Crystal & Symmetry & Case & Theory & Work function [eV] \\
\hline
Sn$_{3}$In$_{8}$ & C2/m & (1 1 0)-oriented surface, 8.7 Å thin film & HSE06 & 3.9 \\